crystal; case; functional; remark; average ICOHP of uncleaved indium–phosphorus back bonds before the surface is modified (raised surface In with 3 added Br attached) [eV]; ⟨ICOHP⟩ of intact In–P back bonds after modification (lifted surface In carrying 3 added Br) [eV]
pristine InP(110) after adsorption of 6.1 HBr/nm²; simulation cell with a 1.47 nm² cross-section parallel to the surface; r²SCAN+rVV10; "a rebuilt layer, which a real surface needn't reach; from a provisional projection"; -5.07; -4.00